DFT results

rev-vdW-DF2//r²SCAN+rVV10 gives the reaction O-SiH2(NHtBu)* + NH3 → O-SiH(NH2)(NHtBu)* + H2 (co-reactant's ligand exchange; following O-H* + SiH2(NHtBu)2 → O-SiH2(NHtBu)* + tBuNH2; the grafted Si is bonded to one O of the surface) on α-cristobalite SiO2(101) with 4.9 single silanols per nm² (1.63 nm² cell) (remark: not checked against measurements) a reactant adsorption energy (negative if bound) of -0.64 eV and a reaction energy from separated reactants to separated products of -0.74 eV.
r²SCAN+rVV10 predicts that the reaction H(g) + F* → HF(g) (abstraction by a radical) at a surface Si atom on F-covered Si(111) (1.15 nm² cell) (remark: not checked against measurements) has an adsorption energy before reaction (negative if bound) of -0.05 eV, a reaction energy excluding product desorption (separated reactants to adsorbed products) of -0.53 eV and a ΔE_des of the gaseous product of 0.29 eV.